DFT results

1. a (110) superlattice of rutile TiO2 and SnO2, 3 and 1 cation planes in turn, stress-free, space group P1: r2SCAN+rVV10 (remark: not checked against measurements; the rutile cell can't hold a distortion that may lower it) average distance from Ti to its bonded neighbors 1.958 Å, minimum first-shell bond length R_min of Ti 1.863 Å, Ti-site ECoN 5.7, maximum Ti displacement from the ideal position 0.17 Å, average distance from Sn to its bonded neighbors 2.019 Å, minimum first-shell bond length R_min of Sn 1.994 Å